Computed values

Within PBEsol, HfSiN2O [Cm, #8] is found to have a ⟨d⟩ from the Hf site to its 4 NNs of 2.053 Å.
Within PBEsol, Ge3Hf3N8 [Pm, #6] is found to have a ⟨d⟩ from the Hf site to its 4 NNs of 2.038 Å.
Within PBEsol, In2Hf2O7 [C2/m] is found to have a ⟨d⟩ from the Hf site to its 4 NNs of 1.964 Å.
Within PBEsol, Hf3Si3N8 [C2, #5] is found to have a ⟨d⟩ from the Hf site to its 4 NNs of 2.081 Å.
Ge5HfN8 [Pm, #6] was studied in PBE, where its ⟨d⟩ from the Hf site to its 4 NNs equals 2.015 Å.
HfSi2N4 [P21/m, #11] was studied in PBEsol, where its ⟨d⟩ from the Hf site to its 4 NNs equals 2.033 Å.
Within PBE, HfSi3O8 [C2, #5] is found to have a ⟨d⟩ from the Hf site to its 4 NNs of 1.939 Å.
Within PBEsol, HfSi4Ge5 [Cm] is found to have a ⟨d⟩ from the Hf site to its 4 NNs of 2.606 Å.
Within PBE, HfSi2O6 [C2, #5] is found to have a ⟨d⟩ from the Hf site to its 4 NNs of 1.944 Å.